At the r2SCAN level, Ba-doped monoclinic ZrO<sub>2</sub> (P21/c) with Ba on 6.25% of cation sites and charge-compensating vacancies on 3.12% of O sites (clamped to the polar phase's (111) plane at +2% biaxial strain, in its own lowest orientation, one quasi-random Zr30Ba2O62 cell) (remark: not checked against measurements) shows a mean static dielectric constant at fixed strain of 21.9, a static ε<sub>zz</sub> at fixed strain, z along the film normal, the long axis at about 55° and the twofold axis at about 55° to z, and z within the obtuse angle of 23.1, an orientationally averaged ε<sub>∞</sub> of 4.92, a lowest principal clamped static permittivity ε^S of 18.4, an intermediate principal low-frequency dielectric constant at constant strain, ionic plus electronic of 23.4 and a maximum principal value of the clamped static dielectric tensor (constant strain) of 24.0. At the transition-state theory on r2SCAN+rVV10 level, the reaction [C6H15O3Si]* + Hf(OtBu)4 → OtBu* + [C6H15O3Si]Hf(OtBu)3* (Hf(OtBu)4 = tetrakis(tert-butoxo)hafnium) at a full inhibitor layer of trimethoxy(propyl)silane (bound by Si(nPr)(OMe)3 → SiC6H15O3* + ½ H2; 1.9 per nm²), less one molecule per cell, on clean Ru(0001) (1.57 nm² cell, gas at 10 Pa) (remark: not checked against measurements; an unconfirmed saddle; with estimated vibrations) shows a log10(A / s⁻¹) for the reaction from the adsorbed state at 250 °C of 11.8 and a log10 of the forward rate constant from the adsorbed state (s⁻¹) at 250 °C of -9.0.